Computed values

- TlCr5Se8 [C2/m]: r2SCAN meta-GGA largest single-site spin moment (m_max) 3.069 μB
- HfVSnS6 (hafnium vanadium tin sulfide) [Cm]: r2SCAN+D3(BJ) largest single-site spin moment (m_max) 1.110 μB
- orthorhombic GdAlO3, Cd on the Al site, 1 out of 8: DFT (PBEsol) largest single-site spin moment (m_max) 6.866 μB
- CsCrTe2 (cesium chromium telluride) [R-3m], (11-20) surface plane, 8.3-Å-thick slab: MS0 largest single-site spin moment (m_max) 3.266 μB
- HgTe (mercury telluride) [P3_221], Mo on the Hg site, 1 out of 12: DFT (PBEsol) largest single-site spin moment (m_max) 1.523 μB
- InMnGaF6 (indium manganese gallium fluoride) [P312], (11-20) surface plane, 8.1-Å-thick slab: HISS largest single-site spin moment (m_max) 4.477 μB
- PuCl3 (plutonium chloride) [P6_3/m], (0001) surface plane, 6.2-Å-thick slab: LDA+U+SOC largest single-site spin moment (m_max) 4.683 μB, magnitude of the largest atomic orbital magnetic moment 3.647 μB
- Gd2Zr2O7 pyrochlore: optPBE-vdW largest single-site spin moment (m_max) 6.761 μB
- CuMoO4 (copper molybdenum oxide) [Cmcm]: MGGAC largest single-site spin moment (m_max) 0.738 μB
- K4ThO4 (potassium thorium oxide) [C2/m], neutral Th antisite on the K site (4-fold site), 27-atom supercell: r2SCAN meta-GGA largest single-site spin moment (m_max) 0.020 μB
- NiFe intermetallic, (110) surface slab, ~10 Å thick ({110} of the parent cubic lattice), outermost Fe replaced by Mn: HSE06 hybrid DFT largest single-site spin moment (m_max) 4.181 μB
- Ba2Cu2CoO2S2 [I4/mmm], neutral He interstitial, 36-atom supercell: HSE06 hybrid DFT largest single-site spin moment (m_max) 2.571 μB